Compound & Symmetry & Method & Remark & Result \\
\hline
V2IrN & R-3m & r²SCAN & - & zz component of the Ir electric-field-gradient tensor in its principal axis system -13.8 ×10²¹ V/m²; (V_xx − V_yy)/V_zz at the Ir site 0.00 \\
Hg2K & Imma & r²SCAN & - & absolute value of the nuclear quadrupole coupling constant of mercury 71.8 MHz; max. NQR freq. (Hg) 36.0 MHz \\
Ga3Co2Zr & P6/mmm & r²SCAN & The state that began with all its spins parallel has lost its moments, and lies 9.2 meV per spin above this order in r2SCAN, which is far less than parallel spins do in the model. So its spins don't follow the model, and none of these values can be relied on & paramagnetic Curie–Weiss temperature -41 K; speed of the fastest magnons 82 km s⁻¹ \\
AlAuV2 & I4/mmm & r2SCAN+SOC & - & MAE/V 0.27 MJ/m³; E_MAE 0.050 meV per magnetic atom \\
Bi2Ba4O & I4mm & HSE06+SOC & - & thermopower of the undoped material at 600 K assuming DOS-proportional scattering -1 μV/K; thermopower of the undoped material at 900 K assuming DOS-proportional scattering 5 μV/K \\
low-cristobalite aluminium orthophosphate & - & r²SCAN & signs depend on the cell's orientation & electronic term of the EO tensor element r41 -0.09 pm/V; electronic term of the EO tensor element r52 -0.09 pm/V; electronic term of the EO tensor element r63 -0.09 pm/V \\
ScHgRbCl6 & P-31c & r2SCAN+rVV10 & - & absolute value of the nuclear quadrupole coupling constant of mercury 18.3 MHz; max. NQR freq. (Hg) 9.13 MHz \\
RbLi2Au2Sb2 & R-3m & r2SCAN+rVV10 & - & (V_xx − V_yy)/V_zz at the Au site 0.00; absolute value of the nuclear quadrupole coupling constant of gold 311 MHz; max. NQR freq. (Au) 156 MHz \\
Ir2RhFe & C2/m & r2SCAN+SOC & - & orbital contribution to the Fe magnetic moment with spins oriented along [−0.48 0 1] 0.108 μB; orbital contribution to the Rh magnetic moment with spins oriented along [−0.48 0 1] -0.008 μB; orbital contribution to the Ir magnetic moment with spins oriented along [−0.48 0 1] 0.002 μB; orbital contribution to the Fe magnetic moment with spins oriented along [0.56 0 1] 0.072 μB; orbital contribution to the Rh magnetic moment with spins oriented along [0.56 0 1] 0.011 μB; orbital contribution to the Ir magnetic moment with spins oriented along [0.56 0 1] -0.003 μB \\
MgCuBr4 & C2/m & r2SCAN+rVV10 shifted to the HSE06 gap & - & direct contribution to the absorption coefficient at 589 nm 9.0 per μm \\
tetragonal NbAs(001) on a rhombohedral Sb2TeSe2(0001) substrate & - & r2SCAN+rVV10 & this method failed a lab check: work of separation & work of separation W_sep 0.57 J/m^2 \\
hexagonal Hf(0001) on a cubic InAs(111)A substrate & - & r2SCAN+rVV10 & this method failed a lab check: work of separation & work of separation W_sep 2.73 J/m^2 \\